According to HSE06 on r²SCAN+rVV10 geometries, polar o-ZrO2 co-doped with cation-site Y (12.5%) and anion-site F (6.25%) (stress-free, one quasi-random Zr28Y4O60F4 cell) (remark: not checked against measurements) has a calculated band gap (counting any defect levels) of 5.52 eV.
According to HSE06 on r²SCAN+rVV10 geometries, Hf0.5Zr0.5O2 (Pca2₁) doped with Ce at 6.25% of the cation sublattice ((111) film at +1% biaxial strain, one quasi-random Hf15Zr15Ce2O64 cell, uniform polarization reversal with oxygen crossing the cation planes, through Pbcm) has a calculated band gap (at the transition state) of 3.89 eV.
At the HSE06 on r²SCAN+rVV10 geometries level, Pca2_1 Hf0.5Zr0.5O2:(La,Ce) with 12.5% La and 6.25% Ce on the cation sublattice and 3.12% charge-compensating V_O on the O sublattice (stress-free, one quasi-random Hf13Zr13La4Ce2O62 cell) (remark: not checked against measurements; the polar phase is strongly distorted) shows a calculated band gap (counting any defect levels) of 3.42 eV.
According to DFT-PBEsol, vacancy-compensated Ni-doped HfO2 in the antipolar Pbca structure, 6.25% Ni on cation sites, 3.12% V_O on O sites (stress-free, one quasi-random Hf30Ni2O62 cell) (remark: not checked against measurements) has a calculated band gap (counting any defect levels) of 0.99 eV.
According to HSE06 on r²SCAN+rVV10 geometries, perovskite CaTiO3 ((001) film clamped to the lattice of SrMoO3, space group Pmn21) (remark: not checked against measurements) has a calculated band gap of 4.48 eV.
At the HSE06 on r²SCAN+rVV10 geometries level, the nonpolar orthorhombic Pbcn polymorph of HfO2 at an Si cation fraction of 6.25% (stress-free, one quasi-random Hf30Si2O64 cell) (remark: not checked against measurements) shows a calculated band gap (counting any defect levels) of 6.28 eV.
According to DFT (LDA), vacancy-compensated Mg-doped ZrO2 in the antipolar Pbca structure, 3.12% Mg on cation sites, 1.56% V_O on O sites (clamped to the polar phase's (111) plane at 0% biaxial strain, in its own lowest orientation, one quasi-random Zr31MgO63 cell) (remark: not checked against measurements) has a calculated band gap (counting any defect levels) of 3.61 eV.
According to HSE06 on r²SCAN+rVV10 geometries, polar orthorhombic (Pca21) Hf0.5Zr0.5O2 with Ca on 6.25% of the cation sites and compensating vacancies on 3.12% of the O sites ((001) film at +2% biaxial strain, one quasi-random Hf15Zr15Ca2O62 cell) (remark: not checked against measurements) has a calculated band gap (counting any defect levels) of 5.03 eV.
According to HSE06 on r²SCAN+rVV10 geometries, polar orthorhombic (Pca21) HfO2 with La on 3.12% of the cation sites and F on 1.56% of the anion sites (stress-free, one quasi-random Hf31LaO63F cell, uniform polarization reversal with the polar and spacer layers swapping roles) has a calculated band gap (at the transition state) of 6.62 eV.
At the HSE06 on r²SCAN+rVV10 geometries level, monoclinic (P21/c) ZrO2 with Ti on 12.5% of the cation sites (clamped to the polar phase's (111) plane at +2% biaxial strain, in its own lowest orientation, one quasi-random Zr28Ti4O64 cell) (remark: not checked against measurements) shows a calculated band gap (counting any defect levels) of 4.76 eV.
According to r²SCAN+rVV10, tetragonal (P42/nmc) Hf0.75Zr0.25O2 with uncompensated vacancies on 6.25% of the O sites (stress-free, one quasi-random Hf24Zr8O60 cell) (remark: not checked against measurements) has a calculated band gap (counting any defect levels) of 0.83 eV.
At the r²SCAN+rVV10 level, silicon-doped HfO2, antipolar orthorhombic phase (Pbca), dopant concentration 6.25% of cation sites (clamped to the polar phase's (001) plane at -2% biaxial strain, in its own lowest orientation, one quasi-random Hf30Si2O64 cell) (remark: not checked against measurements) shows a calculated band gap (counting any defect levels) of 4.44 eV.